Simulation summary

compound, space group, functional, shortest distance from Au to its first shell of neighbours [Å], longest distance from Au to its first shell of neighbours [Å]
gold trichloride, No. 14, HSE06+D3, 2.241, 2.345